Calculated properties

compound, symmetry, case, theory, result
lead sulfide, -, two-dimensional structure, DFT-LDA, computed direct band gap 1.476 eV
monoclinic MgHgZnTe₃, Cm, -, RPBE, computed Eg 0.98 eV
BaLiTeF, P4/nmm, -0.8% biaxial strain in the (110) plane, DFT (PBEsol), E_strain 0.649 meV atom⁻¹; average in-plane stress (tensile positive) -0.524 GPa
orthorhombic Hf₂TiO₆, Immm, -, DFT (PBEsol), crystal density 9.080 g cm⁻³; average nearest-neighbour interatomic distance 2.113 Å; length of lattice vector a 3.526 Å; unit-cell parameter b 4.962 Å; unit-cell edge length c 10.47 Å; mean bond length between the Ti site and its 8 nearest neighbours 2.109 Å
orthorhombic ordered AlP₀.₇₅As₀.₂₅, Amm2, using the Al₄P₃Sb cell parameters, r2SCAN meta-GGA, harmonic mean of the directional hole effective masses 0.315 mₑ
monoclinic SrSeS, Cc, -, r2SCAN meta-GGA, bulk elastic modulus 40 GPa
fluorite-type lutetium dihydride, -, -, DFT (PBE), DOS near EF (about ±0.2 eV) 0.193 states/eV per atom; average Fermi velocity 7.245 10⁵ m/s
Bi2InGaO6, P-6m2, at 6 GPa, mBJ, electron effective mass 0.46 mₑ